Computed values

* solid Ti2(C6H18N4Si)2(NMe2)4 (C6H18N4Si has SMILES CN(C)[Si]([N-2])(N(C)C)N(C)C), molecular crystal, space group P-1, 1 formula unit per primitive cell: r2SCAN+rVV10//rev-vdW-DF2 (remark: the same calculation in rev-vdW-DF2 missed its lab check on differences between like compounds; melting and decomposition are ignored) log₁₀(P_sat/Pa) at 25 °C -10.8, log₁₀(P_sat/Pa) at 150 °C -1.8, log₁₀(P_sat/Pa) at 200 °C 0.5, log₁₀(P_sat/Pa) at 250 °C 2.3, solid–vapour equilibrium temperature at 1 Torr 517 K
* C* on Al-terminated Al3Ta(110) (* = surface-bound atom): rev-vdW-DF2 net charge of the adsorbed species by Bader analysis -2.43 e, work function change upon adsorption at one adsorbate per 1.4 nm² 0.07 eV, highest harmonic wavenumber of the adsorbate 558 cm⁻¹
* zinc-blende gallium monophosphide (space group No. 216), point defect O_P, charge +1, no free-carrier scattering, 1e20 defects/cm³: PBEsol (partly with r2SCAN force constants) + T-matrix and Boltzmann transport (remark: the same calculation in r2SCAN missed its lab check on dopants that give free carriers; rough, as an atom is too loosely held to be harmonic) mean rate of pure mass-difference scattering of phonons by defects at 0.5 THz 0.00050 ns⁻¹, mean rate of pure mass-difference scattering of phonons by defects at 1 THz 0.0086 ns⁻¹, mean rate of pure mass-difference scattering of phonons by defects at 1.5 THz 0.051 ns⁻¹, mean rate of pure mass-difference scattering of phonons by defects at 2 THz 0.22 ns⁻¹, mean rate of pure mass-difference scattering of phonons by defects at 3 THz 2.1 ns⁻¹
* bare (110)-oriented molybdenum surface, surface Mo atom (bonded to 10 Mo, and to O and C of the adsorbate; level with the adsorbate-free surface's top heavy atom; one of 2 alike) beside intact adsorbed RuCpEt(CO)2, coverage 0.89 per nm²: r2SCAN ΔSCF on r2SCAN+rVV10 geometries (remark: its lab check passed, but had no case like this) BE(Mo 3d5/2) relative to the Fermi edge with single-line experimental calibration 227.80 eV, Mo 3d5/2 BE shift from the substrate signal -0.10 eV, Mo 3d5/2 BE shift from the substrate line (initial-state part only) 0.02 eV, final-state contribution to the Mo 3d5/2 core-level shift relative to the substrate peak -0.12 eV
* gas-phase ligand exchange MoH2Cp2 + SiH2I2 → MoHCp2I + SiH3I: ωB97X-D3(BJ) length of the newly formed Mo–I bond in the first product 2.78 Å, Mo-I Mayer BO (bond formed, product 1) 0.86, Hirshfeld charge of Mo in the first product 0.39 e, newly formed Si–H bond distance in product 2 1.48 Å, MBO of the newly formed Si–H bond in product 2 0.95, Hirshfeld (stockholder) charge on the second product's Si atom 0.28 e
* gas-phase reaction MoO2HI → MoO2 + HI: ωB97M-V//PBE0-D3(BJ) (remark: not checked against measurements; the saddle lies below the separated products; spin-contaminated; the products need a change of spin) single-step enthalpy barrier at 298 K 242.6 kJ mol⁻¹, single-step barrier height in Gibbs free energy at 298 K and 1 bar 237 kJ mol⁻¹, single-step barrier height in Gibbs free energy at 500 K and 1 bar 235 kJ mol⁻¹, single-step barrier height in Gibbs free energy at 700 K and 1 bar 233 kJ mol⁻¹
* rock salt AlN with Mg on 4.17% of the cation sites and Hf on 4.17% of the cation sites, stress-free, one quasi-random Al44Mg2Hf2N48 cell: r2SCAN+rVV10 effective coordination number of Al 5.9, average bond distance of Al to its bonded neighbors 2.027 Å, effective coordination number of Hf 6.0, average bond distance of Hf to its bonded neighbors 2.121 Å, effective coordination number of Mg 6.0, average bond distance of Mg to its bonded neighbors 2.120 Å
* amorphous In-Ga-Zn-O (In:Ga:Zn = 1:3:2), O vacancy (charge +1; the missing O was bonded to 1 In, 1 Ga and 1 Zn; nearest metals Ga at 1.7 Å, Zn at 2.0 Å, In at 2.5 Å, Ga at 3.1 Å and In at 3.4 Å): HSE06 (remark: not checked against measurements; a learned potential made the glass) energy with respect to the mean of the two adjacent charge states (positive means this state is never stable) 0.81 eV
* reaction CH3OH* + O* → CH3O* + OH* on the Ru(10-15) surface: RPBE//rev-vdW-DF2 (remark: not checked against measurements) ΔE of reaction with adsorbates at infinite separation -0.42 eV
* aqueous [Zn(OH)2(H2O)3], distorted trigonal bipyramidal, singlet: B3LYP-D4/C-PCM with no outer waters harmonic frequency of the highest-energy normal mode 3837 cm⁻¹
* diamond cubic Si (space group Fd-3m), N on Si's site next to interstitial C, charge -1, C1 symmetry, local vibrational mode: the highest of 5: HSE06 at r2SCAN's lattice harmonic mode frequency ω (64-site supercell, Brillouin zone sampled at one point) 867 cm⁻¹
* a-InGaZnO4 at a low density of 5.24 g/cm³, O atom (bonded to 2 In, 1 Ga and 1 Zn; 3.12 Å from the defect) at interstitial H (charge +1; as a hydroxyl; nearest metals Zn at 2.6 Å, Zn at 2.6 Å, In at 2.8 Å, In at 2.9 Å and Ga at 3.2 Å): r2SCAN (remark: such values missed their lab check; a learned potential made the glass) ¹⁷O NMR quadrupolar coupling parameter C_Q 2.14 MHz, quadrupole asymmetry parameter η 0.21